Calculated properties

Formula & System & Functional & Remark & Mean I-Co ICOHP for added I bonded to 1 Co and 1 Si [eV] & Mean ICOBI bond order per I–Co bond for added I bonded to 1 Co and 1 Si & Average I–Si ICOHP of added I atoms bonded to 1 Co and 1 Si [eV] & Mean I–Si ICOBI bond order of added I atoms bonded to 1 Co and 1 Si \\
\hline
clean CoSi2(111) (Si-Co-Si trilayer at the surface) after uptake of 0.9 I/nm² & simulation cell with a 1.10 nm² cross-section parallel to the surface & r2SCAN+rVV10 & from a provisional projection & -1.14 & 0.25 & -3.49 & 0.59 \\